When MgZn2O3 (P6_3mc, No. 186) is calculated with r²SCAN (remark: doubtful: it includes the strain energy of another functional's geometry), the E_form is -2.08 eV atom⁻¹.